rMS-RPBEl run on Zr4RhCu (#65) finished: formation energy = -0.37 eV per atom